When CdAu (Pm-3m) is measured, a = 3.323 Å (high-temperature, CuZn structure). At the DFT-PBEsol level, B2 CdAu in Pm-3m shows a mean nearest-neighbour (NN) spacing of 2.878 angstrom, a unit-cell parameter a of 3.323 angstrom and an average Cd-site bond length (8 nearest neighbors) of 2.878 angstrom.
According to DFT-PBEsol, Ga3PAsSb in Imm2 (+1% biaxial strain in the (001) plane, other dimensions held) has a mean nearest-neighbour (NN) spacing of 2.472 angstrom, a shortest Ga–neighbor distance in the first coordination shell of 2.424 angstrom and a d_max from Ga to its first coordination shell of 2.605 angstrom.
At the r2SCAN+D3(BJ) level, CdI2-type magnesium chloride (+1.5% biaxial strain in the (0001) plane, other dimensions held) shows a mean nearest-neighbour (NN) spacing of 2.514 angstrom, a shortest Cl–neighbor distance in the first coordination shell of 2.514 angstrom and a d_max from Cl to its first coordination shell of 2.514 angstrom.
At the DFT-PBEsol level, WC-type tungsten mononitride (+1.6% biaxial strain in the (0001) plane, other dimensions held) shows a mean nearest-neighbour (NN) spacing of 2.205 angstrom, a shortest W–neighbor distance in the first coordination shell of 2.205 angstrom and a d_max from W to its first coordination shell of 2.205 angstrom.
At the DFT-PBEsol level, Fe2RuNi in R-3m (on the lattice of Fe2CoNi) shows a mean nearest-neighbour (NN) spacing of 2.444 angstrom and an average Ru-site bond length (12 nearest neighbors) of 2.503 angstrom.
At the DFT-r2SCAN level, HfGeTiO6 in Imm2 (on the lattice of HfZrTiO6) shows a mean nearest-neighbour (NN) spacing of 2.084 angstrom and an average Ge-site bond length (8 nearest neighbors) of 2.121 angstrom.
At the DFT-PBEsol level, PdNiSi2 in Pmn21 (on the lattice of PdNiGe2) shows a mean nearest-neighbour (NN) spacing of 2.392 angstrom and an average Si-site bond length (8 nearest neighbors) of 2.576 angstrom.
At the DFT-PBE level, Ir3MnN in Pm-3m (on the lattice of Ir3CdN) shows a mean nearest-neighbour (NN) spacing of 2.243 angstrom and an average Mn-site bond length (12 nearest neighbors) of 2.929 angstrom.
According to DFT-PBEsol, wurtzite AlN in P63mc (+3.6% biaxial strain in the (0001) plane, other dimensions held) has a mean nearest-neighbour (NN) spacing of 1.931 angstrom, a shortest Al–neighbor distance in the first coordination shell of 1.931 angstrom and a d_max from Al to its first coordination shell of 1.945 angstrom.
At the DFT-PBE level, Hf4CN3 in Pmmm (+2.4% uniaxial strain along [001], other dimensions held) shows a mean nearest-neighbour (NN) spacing of 2.276 angstrom, a shortest Hf–neighbor distance in the first coordination shell of 2.275 angstrom and a d_max from Hf to its first coordination shell of 2.341 angstrom.
At the PBE+D3(BJ) level, Mo2S3Se in P3m1 (+1.2% shear strain between [11-20] and [0001]) shows a mean nearest-neighbour (NN) spacing of 2.421 angstrom, a shortest Mo–neighbor distance in the first coordination shell of 2.396 angstrom and a d_max from Mo to its first coordination shell of 2.517 angstrom.
At the DFT-PBE level, Pb2CuZnO4 in P4/mmm (on the lattice of Pb2CuCdO4) shows a mean nearest-neighbour (NN) spacing of 2.055 angstrom and an average Zn-site bond length (2 nearest neighbors) of 1.783 angstrom.
According to PBE+D3(BJ), WMo2ReS8 in Pmm2 (+1.5% uniaxial strain along [001], other dimensions held) has a mean nearest-neighbour (NN) spacing of 2.396 angstrom, a shortest S–neighbor distance in the first coordination shell of 2.375 angstrom and a d_max from S to its first coordination shell of 2.453 angstrom.
According to DFT-PBE, an atomically thin sheet of VHfS2Se2 (+1.5% biaxial strain in its plane) has a mean nearest-neighbour (NN) spacing of 2.493 angstrom, a z_max − z_min of the atomic positions of 3.272 angstrom and a shortest V–neighbor distance in the first coordination shell of 2.423 angstrom.
According to DFT-PBEsol, Pb2MgSSe2 in Immm (+3% biaxial strain in the (010) plane, other dimensions held) has a mean nearest-neighbour (NN) spacing of 2.864 angstrom, a shortest Se–neighbor distance in the first coordination shell of 2.800 angstrom and a d_max from Se to its first coordination shell of 3.248 angstrom.
According to DFT-PBEsol, NbPtNi in Imm2 (on the lattice of VPtNi) has a mean nearest-neighbour (NN) spacing of 2.571 angstrom and an average Nb-site bond length (12 nearest neighbors) of 2.619 angstrom.
At the DFT-PBEsol level, InGa2Sb2As in Imm2 (on the lattice of InAl2Sb2As) shows a mean nearest-neighbour (NN) spacing of 2.562 angstrom and an average Ga-site bond length (4 nearest neighbors) of 2.611 angstrom.
At the DFT-PBE level, TaIrCo2 in P4/mmm (+3.38% shear strain between [110] and [001]) shows a mean nearest-neighbour (NN) spacing of 2.612 angstrom, a shortest Ta–neighbor distance in the first coordination shell of 2.612 angstrom and a d_max from Ta to its first coordination shell of 2.675 angstrom.
According to DFT-PBEsol, SnVN2 in R-3m (on the lattice of PbVN2) has a mean nearest-neighbour (NN) spacing of 2.209 angstrom and an average Sn-site bond length (12 nearest neighbors) of 2.893 angstrom.
According to DFT-r2SCAN, Mg4ZnCdO6 in Pm (+1% biaxial strain in the (001) plane, other dimensions held) has a mean nearest-neighbour (NN) spacing of 2.126 angstrom, a shortest Mg–neighbor distance in the first coordination shell of 2.082 angstrom and a d_max from Mg to its first coordination shell of 2.187 angstrom.
According to DFT-PBE, Mg3Zn5O8 in Pm (+0.75% shear strain between [001] and [010]) has a mean nearest-neighbour (NN) spacing of 1.992 angstrom, a shortest O–neighbor distance in the first coordination shell of 1.981 angstrom and a d_max from O to its first coordination shell of 2.022 angstrom.
According to DFT-PBE, an atomically thin sheet of PbSnO2 (+1.6% biaxial strain in its plane) has a mean nearest-neighbour (NN) spacing of 2.231 angstrom, a z_max − z_min of the atomic positions of 2.405 angstrom, a shortest Pb–neighbor distance in the first coordination shell of 2.361 angstrom and a d_max from Pb to its first coordination shell of 2.388 angstrom.
At the DFT-PBEsol level, Ge2SiC in P-4m2 (+2% biaxial strain in the (001) plane, other dimensions held) shows a mean nearest-neighbour (NN) spacing of 2.177 angstrom, a shortest Si–neighbor distance in the first coordination shell of 2.354 angstrom and a d_max from Si to its first coordination shell of 2.354 angstrom.
According to DFT-PBE, NaLuO2 in I41/amd (+2.25% biaxial strain in the (001) plane, other dimensions held) has a mean nearest-neighbour (NN) spacing of 2.249 angstrom, a shortest Lu–neighbor distance in the first coordination shell of 2.220 angstrom and a d_max from Lu to its first coordination shell of 2.335 angstrom.